* decomposition of *Ir(CH<sub>2</sub>CHCH<sub>2</sub>)(CO)<sub>3</sub> to *Ir(CH<sub>2</sub>CHCH<sub>2</sub>)(CO)<sub>2</sub> and *CO on NH-modified Ir(211) (NH coverage 7.7 nm⁻²), slab area 1.82 × 10⁻¹⁴ cm² per cell: optB88-vdW//rev-vdW-DF2 (remark: the same calculation in rev-vdW-DF2 missed its lab check on clean surfaces' barriers; an adsorbed state may be short-lived; it may split as it lands) activation barrier relative to the adsorbed reactant 0.01 eV
* O loss from cyclo[CCH(O)CHCHCH]* to the surface, giving cyclo[CCHCHCHCH]* + O*, on Cu(111): optB88-vdW//rev-vdW-DF2 (remark: the same calculation in rev-vdW-DF2 missed its lab check) activation barrier relative to the adsorbed reactant 0.66 eV
* the reaction Al(C2H5)2(Cp)* → Al(C2H5)(Cp)* + C2H5* on Al/Ru-terminated RuAl(110): r²SCAN+rVV10//rev-vdW-DF2 (remark: the same calculation in rev-vdW-DF2 missed its lab check; an adsorbate's ring lies on the surface, and has nearly left its metal; the slab's lower magnetic state isn't used) activation barrier relative to the adsorbed reactant 0.17 eV
* reaction ZrCp2Cl* → ZrCpCl* + (Cp)* on Si-terminated ZrSi2(021) (axes c < a < b): optB88-vdW//rev-vdW-DF2 (remark: the same calculation in rev-vdW-DF2 missed its lab check; DFT didn't follow the whole path) activation barrier relative to the adsorbed reactant 1.05 eV
* the reaction TaF* → Ta* + F* on Al-terminated Al3Ta(110) precovered with 9.3 C per nm², 1.4 nm² cell: r²SCAN+rVV10//rev-vdW-DF2 (remark: the same calculation in rev-vdW-DF2 missed its lab check on clean surfaces' barriers; the surface itself rearranges; the layer rearranges into a lower form than its reference; an adsorbed state may be short-lived; the layer has a lower arrangement that the search missed; the barrier may be too high, as the path starts above the reactants' lowest state; the saddle has no imaginary mode on a rigid slab; counts from the reactant's rearranged layer; the top may be too high, as its layer is in a higher form than the reactant's; the search may have missed a lower arrangement of the layer; may include a further rebuilding of the surface; the barrier may be too low, as DFT didn't follow the whole path) activation barrier relative to the adsorbed reactant 1.81 eV
* reaction Ti(CH3)2Cp2* → Ti(CH3)Cp2* + CH3* on Si-terminated C54-TiSi2(111) precovered with 13.2 H per nm², slab area 1.82 × 10⁻¹⁴ cm² per cell: r²SCAN+rVV10//rev-vdW-DF2 (remark: the same calculation in rev-vdW-DF2 missed its lab check on clean surfaces' barriers; the surface itself rearranges; the layer rearranges into a lower form than its reference; the layer has a lower arrangement that the search missed; counts from the reactant's rearranged layer; the top may be too high, as its layer is in a higher form than the reactant's; the search may have missed a lower arrangement of the layer; may include a further rebuilding of the surface; only an estimate, as no saddle converged) activation barrier relative to the adsorbed reactant 0.95 eV
* reaction Ru(CH2CHCHCH2)(PhEt)* → Ru(CH2CHCHCH2)* + PhEt* on Ru(10-15) precovered with 11.8 H per nm², 1.69 nm² cell, PhEt: ethylbenzene: rev-vdW-DF2 (remark: this method missed its lab check on clean surfaces' barriers; an adsorbate's ring lies on the surface, and has nearly left its metal) activation barrier relative to the adsorbed reactant 0.19 eV
* reaction Al(CH3CH(CH2)CH3)2(dmap)* → Al(CH3CH(CH2)CH3)2* + dmap* on Al-terminated Ni2Al3(10-11), dmap: 1-dimethylamino-2-propoxide: r²SCAN+rVV10//rev-vdW-DF2 (remark: the same calculation in rev-vdW-DF2 missed its lab check) activation barrier relative to the adsorbed reactant 0.67 eV, transition-state energy relative to the gas-phase reactant -1.39 eV
* reaction SiH<sub>3</sub>CH<sub>3</sub>* → CH<sub>3</sub>* + SiH<sub>3</sub>* on Si-terminated tetragonal MoSi<sub>2</sub>(112) precovered with 8.1 Cl per nm², slab area 1.24 × 10⁻¹⁴ cm² per cell: optB88-vdW//rev-vdW-DF2 (remark: the same calculation in rev-vdW-DF2 missed its lab check on clean surfaces' barriers; the surface itself rearranges; the layer has a lower arrangement that the search missed; the layer rearranges into a higher form than its reference, and a lower one may exist; may include a further rebuilding of the surface) activation barrier relative to the adsorbed reactant 2.72 eV
* CH<sub>3</sub>N(CH<sub>2</sub>)CH<sub>2</sub>* → CH<sub>2</sub>NCH<sub>2</sub>* + CH<sub>3</sub>* on the Al/Cu-terminated η2-CuAl(001) surface, indexed with b < c < a: optB88-vdW//rev-vdW-DF2 (remark: the same calculation in rev-vdW-DF2 missed its lab check; a stray imaginary mode, so a lower structure may lie near) activation barrier relative to the adsorbed reactant 1.78 eV
* reaction TiI4* → TiI3* + I* on Al-terminated Al3Ti(110) precovered with 3.6 CH3CH(CH2)CH3 per nm², 1.4 nm² cell: rev-vdW-DF2 (remark: this method missed its lab check on clean surfaces' barriers; it may split as it lands) activation barrier relative to the adsorbed reactant 0.99 eV
* the reaction CH2C(C)CH2* → CH2CC* + CH2* on Al-terminated NiAl(100): RPBE//rev-vdW-DF2 activation barrier relative to the adsorbed reactant 1.83 eV